DFT results

## C<sub>4</sub>H<sub>4</sub>N<sub>8</sub>O<sub>2</sub> in P2<sub>1</sub>/c, at 3 gigapascals
PET-OMAD-S+D3(BJ) (machine-learned potential) results
lowest Γ-point phonon frequency excluding acoustic modes (imaginary reported as negative): 64.43 1/cm

## Fe6AlGe in P-6m2, spins ferromagnetic
DFT-PBEsol results
lowest Γ-point phonon frequency excluding acoustic modes (imaginary reported as negative): 141.1 1/cm

## LaFe2Pb in P63/mmc
DFT-r2SCAN results
remark: doubtful
lowest Γ-point phonon frequency excluding acoustic modes (imaginary reported as negative): -51.69 1/cm

## AuAlSe2 in R-3m
vdW-DF2 results
lowest Γ-point phonon frequency excluding acoustic modes (imaginary reported as negative): 57.27 1/cm

## AgNb<sub>4</sub> in Fmmm
MACE-MPA-0 (machine-learned potential) results
lowest Γ-point phonon frequency excluding acoustic modes (imaginary reported as negative): 58.64 1/cm

## IrFe<sub>3</sub> in P4/mmm
DFT-PBEsol results
lowest Γ-point phonon frequency excluding acoustic modes (imaginary reported as negative): 134.6 1/cm

## Zn2AlNO2 in Cmc21
DFT-PBEsol results
lowest Γ-point phonon frequency excluding acoustic modes (imaginary reported as negative): 112.0 1/cm

## titanium monosilicide (TiSi) in Cmmm, under uniaxial strain of +1.5% in the [001] direction, other dimensions fixed
DFT-r2SCAN results
lowest Γ-point phonon frequency excluding acoustic modes (imaginary reported as negative): 139.0 1/cm